First-principles data

Calculations on tetragonal ZrZnGa2 (P4/mmm) (at 1.5 GPa) with r2SCAN yield an a of 4.052 angstrom, a lattice parameter c of 3.973 angstrom, a volumetric mass density of 7.536 g/cc and a mean nearest-neighbour distance of 2.837 angstrom.
Experiment gives RbCl (Fm-3m) a = 6.581 Å (NaCl structure, 300 K) and a density of 2.8256 g/cm³ (210 K). Calculations on rock-salt RbCl (Fm-3m) with r2SCAN yield an a of 6.614 angstrom, a volumetric mass density of 2.776 g/cc, a mean nearest-neighbour distance of 3.307 angstrom and an average nearest-neighbor distance around Cl (CN = 6) of 3.307 angstrom.